compound, space group, system, method, calculated bandgap [eV]
Hf-Ni-Au-Al compound HfNiAuAl, P3̄m1, "(101̄0) slab, 11.0 Å thin film", WC, 0.00
SrS₂O, Aea2, -, hybrid DFT (HSE06), 2.49